{"compound": "BiInTe", "space_group": "P-3m1, #164", "method": "HSE06", "theoretical band gap [eV]": 0.0}
{"compound": "Mn3S4Se2", "space_group": "Pbca, #61", "method": "HSE06", "theoretical band gap [eV]": 1.9}
{"compound": "AgCdCuS4Si", "space_group": "I-4, #82", "method": "HSE06+D3", "theoretical band gap [eV]": 2.3}
{"compound": "Ga4GeO7", "space_group": "Pmn2_1, #31", "method": "r2SCAN", "theoretical band gap [eV]": 3.3}
{"compound": "BFH2Mg3O5", "space_group": "P2_1/m, #11", "method": "HSE06", "theoretical band gap [eV]": 5.9}
{"compound": "CoIn2O4", "space_group": "Fd-3m, #227", "method": "r2SCAN+U", "theoretical band gap [eV]": 1.6}
{"compound": "zinc-blende CdS", "space_group": "F-43m", "method": "r2SCAN", "theoretical band gap [eV]": 1.5, "measured": "band gap 2.4 eV (zincblende, 300 K, direct)"}
{"compound": "C13H7NF4", "space_group": "P-1", "method": "HSE06+D3", "theoretical band gap [eV]": 3.4}
{"compound": "BCLi", "space_group": "P6_3/mmc, #194", "method": "HSE06", "theoretical band gap [eV]": 1.6}
{"compound": "ThRu2Si2", "space_group": "I4/mmm", "method": "r2SCAN", "theoretical band gap [eV]": 0.0}
{"compound": "beta-TeI", "space_group": "C2/m", "method": "rev-vdW-DF2", "theoretical band gap [eV]": 0.6, "measured": "band gap 0.78 eV (β, single crystal, thermal gap from conductivity, electrical conductivity vs temperature)"}
{"compound": "pyrochlore O7Tb2Zr2", "method": "HSE06", "remark": "4f levels left out", "theoretical band gap [eV]": 4.4}